Calculated properties

compound	space group	functional	formation energy per atom [eV/atom]
GeS3Se3Sn2	P3m1, trigonal	rev-vdW-DF2	-0.34